Computed values

Within WC, CrAlF6 (P4/mmm) (spin-parallel state) is found to have a total magnetic moment per atom of 0.38 μB per atom. CeBiTe (P4/nmm) (biaxial ε∥ = -3%, (100) plane) was studied in MACE-MPA-0 (machine-learned potential), where its mean atomic volume equals 30.5 Å³/atom. Within SOGGA, RbBr (R3m) is found to have a CBM effective mass of 0.38 m_e. Within MACE-MPA-0 (machine-learned potential), Th3P4-type La3Te4 (+2% uniaxial deformation along [110], cell otherwise fixed) is found to have a strain energy Es of 2.614 meV atom⁻¹ and a uniaxial stress (tension positive) of 1.213 GPa. Pd2AuBi4 (R-3m) (at 3 GPa) was studied in r²SCAN, where its N(E) within ~0.2 eV of EF equals 0.361 states/eV per atom. Within GGA-PBEsol, AlO (Imm2) (in the unit cell of GaO) is found to have a harmonic mean of the directional hole effective masses of 1.310 m_e, an isotropic shear modulus μ (Hill approximation) of 44.10 GPa, an aggregate Young's modulus Y (VRH) of 113.5 GPa, a Poisson's ratio νH in the Hill approximation of 0.287 and a longitudinal wave speed cL in a polycrystal of 7.965 km s⁻¹. Within LDA, TaSi2C3 (P3m1) (in the unit cell of GeSi2C3) is found to have a N(E) within ~0.2 eV of EF of 0.401 states/eV per atom. Within r²SCAN, ZnIr2Ge (Fm-3m) (remark: doubtful) is found to have a ⟨vF⟩ of 3.669 10⁵ m/s.